Calculated properties

We ran vdW-DF2 on Mo3Se4Te2 (space group P-3m1) and found that its volume is 25.4 Å³ per atom.